First-principles data

formula; symmetry; measured; theory; birefringence; refractive index
calcium molybdenum oxide (CaMoO4); I41/amd, no. 141; "CaMoO4 (powellite, I41/a): size of the birefringence = 0.011 (at 589 nm); CaMoO4 (powellite, tetragonal, I41/a): refractive index = 1.974 (at 589 nm)"; HSE06, of the electrons alone, at long wavelengths; 0.076; 1.748